C₃V₄ (R3̄m) by DFT-r2SCAN => shear modulus 165.7 GPa, Young's modulus 413 GPa
O₄TaTl (I4₁md) by r2SCAN+rVV10 => shear modulus 46 GPa, Young's modulus 127 GPa
GdZn₂ (Imma) by r2SCAN+rVV10 => shear modulus 27 GPa, Young's modulus 72 GPa
GaIn₄Ni₃ (R3̄m) by DFT-r2SCAN => shear modulus 48 GPa, Young's modulus 125 GPa
Ruddlesden–Popper O₇Sr₃Ti₂ by DFT-PBE => shear modulus 82.9 GPa, Young's modulus 207 GPa
EuGeHIn (P3m1) by DFT-r2SCAN => shear modulus 34.4 GPa, Young's modulus 83 GPa
monoclinic CuMnO₂ by r2SCAN+U => shear modulus 45 GPa, Young's modulus 122 GPa
W2Re2C3 (R-3m) by DFT-r2SCAN => shear modulus 260 GPa, Young's modulus 644 GPa
CoMg₂Si₃Y₃ (Amm2) by DFT-r2SCAN => shear modulus 53 GPa, Young's modulus 127 GPa
Cs₃NaO₁₈Pb₈ (R3̄m) by r2SCAN+rVV10 => shear modulus 17.3 GPa, Young's modulus 45.7 GPa
Ba2CdBi2 (Ibam) by r2SCAN+rVV10 => shear modulus 15.3 GPa, Young's modulus 39.7 GPa
B₂Re₃W₂ (C2/c) by DFT-r2SCAN => shear modulus 139.7 GPa, Young's modulus 372 GPa
PtSiTi (Pnma), spin-paired calculation by DFT-r2SCAN => shear modulus 105 GPa, Young's modulus 269 GPa
GaIrY (Pnma) by DFT-r2SCAN => shear modulus 34 GPa, Young's modulus 95 GPa
Ce5Fe2B6 (R-3m) by DFT-PBE => shear modulus 86 GPa, Young's modulus 208 GPa
AuCsF₄ (Immm) by DFT-r2SCAN => shear modulus 9 GPa, Young's modulus 24 GPa